First-principles data

Task: estimate the r2SCAN+rVV10 result for O on S's site in Ge4Se3S [P-1] (an ordered alloy).
Answer: distance from the O atom to its nearest neighbour, Ge (charge 0) 2.00 Å and displacement of the O atom from the lattice site (charge 0) 0.51 Å